{"compound": "amorphous SiO2 on amorphous InGaZnO4 (model 2)", "system": "added F atom (bonded to 1 Si at 1.58 Å; 1.5 Å into the amorphous SiO2 from the interface) at an O vacancy with added 2 F (charge 0; at the interface) in a stack", "method": "HSE06 hybrid DFT", "remark": "one small model of the interface", "IAO-derived net atomic charge q(F) in the ground state [e]": -0.53}